When the complex formed by a F atom occupying an O lattice site and a Sc atom occupying a Hf lattice site (F_{O}–Sc_{Hf}) in monoclinic hafnium dioxide in P21/c, #14 (-1 charge state, spin-1/2, at the O site with 3 Hf neighbors at an average distance of 2.08 Å, near-C1 symmetry) is calculated with DD-PBE0 on HSE06 geometries, the sum of F atomic spin populations is 0.01 electrons, the sum of Hf atomic spin populations is 0.63 electrons, the sum of O atomic spin populations is 0.36 electrons and the sum of Sc atomic spin populations is 0.00 electrons.
We ran PBEsol on HSE06 geometries on the complex formed by a substitutional S impurity and F at an interstitial site (S_{Si}–F_{i}) in diamond cubic elemental silicon (0 charge state, S = 1/2, symmetry close to Cs) (remark: probably depends on the cell's size; sensitive to the k-mesh) and found that its sum of F atomic spin populations is 0.02 electrons, its sum of S atomic spin populations is 0.03 electrons and its sum of Si atomic spin populations is 0.95 electrons.
When the complex formed by a F atom occupying an O lattice site and an Y atom occupying a Zr lattice site (F_{O}–Y_{Zr}) in ordered Hf0.5Zr0.5O2 in Pc, #7 (polar orthorhombic phase, alternating Hf/Zr (001) layers, charge state -1, S = 1/2, O site coordinated by 1 Hf and 2 Zr (average distance 2.11 Å), approximately C1 symmetry) is calculated with DD-PBE0 on HSE06 geometries (remark: this charge is never the stable one), the sum of F atomic spin populations is 0.02 electrons, the sum of Hf atomic spin populations is 0.12 electrons, the sum of O atomic spin populations is 0.28 electrons, the sum of Y atomic spin populations is 0.00 electrons and the sum of Zr atomic spin populations is 0.58 electrons.
We ran DD-PBE0 on HSE06 geometries on the complex formed by a F atom occupying an O lattice site and a N atom occupying an O lattice site (F_{O}–N_{O}) in hafnium orthosilicate in I41/amd, #141 (-1 charge state, S = 1/2, symmetry close to Cs) (remark: this charge is never the stable one) and found that its sum of F atomic spin populations is 0.00 electrons, its sum of Hf atomic spin populations is 0.05 electrons, its sum of N atomic spin populations is 0.07 electrons, its sum of O atomic spin populations is 0.33 electrons and its sum of Si atomic spin populations is 0.54 electrons.
When the complex formed by a F atom occupying an O lattice site and a Sr atom occupying a Zr lattice site (F_{O}–Sr_{Zr}) in monoclinic zirconium oxide in P21/c, #14 (0 charge state, spin-1/2, at the O site with 3 Zr neighbors at an average distance of 2.09 Å, near-C1 symmetry) is calculated with PBEsol on HSE06 geometries (remark: this charge is never the stable one), the sum of F atomic spin populations is 0.00 electrons, the sum of O atomic spin populations is 1.00 electrons, the sum of Sr atomic spin populations is 0.02 electrons and the sum of Zr atomic spin populations is -0.02 electrons.